compound & case & theory & remark & result \\
\hline
SiH2Cl2/CoSi2(111) adsorption system, bare substrate with Si-Co-Si trilayer termination & molecular adsorption, coverage 0.91 nm⁻² & r2SCAN+rVV10 & at best metastable, as a reacted form is lower in r2SCAN+rVV10 & total Bader charge summed over the adsorbate atoms, net of nuclear charge -0.04 e; work function change upon adsorption -0.19 eV \\
N on Si's site in free-standing monolayer MoSi2N4 & - & dielectric-dependent range-separated hybrid r2SCAN & such values missed their lab check & transition level ε(1+/0) measured from the VBM -0.23 eV; transition level ε(1+/0) measured down from the CBM 3.08 eV; (+1/0) charge transition level relative to the vacuum level -6.26 eV; transition level ε(0/1−) measured from the VBM 1.41 eV; transition level ε(0/1−) measured down from the CBM 1.44 eV; (0/-1) charge transition level relative to the vacuum level -4.61 eV \\
a-Si3N4 surface bearing 4.3 NH2 groups and 4.3 NH groups per nm² & reaction Mo(CO)6 → Mo(CO)5* + CO at a full inhibitor layer of butyltrihydroxysilane (bound by Si(nBu)(OH)3 + NH2* → SiC4H11O3* + NH3; 3.4 per nm²), less one molecule per cell,, supercell area 1.16 nm², p_gas = 10 Pa & transition-state theory on r2SCAN+rVV10 & not checked against measurements; from a constrained structure, not a true saddle; its edge-sharing tetrahedra may be unusually reactive; one patch of a glass that a learned potential made; the reference layer relaxed to a lower form; the slab has a lower form; with estimated vibrations & log10 of the site-normalized net reaction rate in s⁻¹ at 150 °C, with competing channels neglected -10.2; log10 of the site-normalized net reaction rate in s⁻¹ at 250 °C, with competing channels neglected -8.3; log10 of the site-normalized net reaction rate in s⁻¹ at 350 °C, with competing channels neglected -7.0 \\
gaseous TiH2F & name: fluorodihydridotitanium & PBE0-D3(BJ)//ωB97X-D3(BJ) & not checked against measurements & ionization energy without geometry relaxation 9.13 eV; adiabatic ionisation energy to the rearranged cation 7.47 eV; electron affinity (vertical) 0.95 eV; EA (adiabatic) 1.17 eV \\